Computed values

Compound & System & Theory & Remark & Core-level Hf 4f7/2 binding-energy shift (relative to the substrate's own line) [eV] \\
\hline
hydroxylated m-HfO2(-111) with terminal and bridging OH coverages of 2.3 and 2.3 nm⁻² & surface Hf atom (bonded to 7 O; 1.5 Å below the adsorbate-free surface's top heavy atom) beside intact adsorbed O3, surface coverage 0.76 nm⁻² & PBEsol ΔSCF on r2SCAN+rVV10 geometries & its lab check passed, but had no case like this; less sure for a transition metal in a compound & 0.30 \\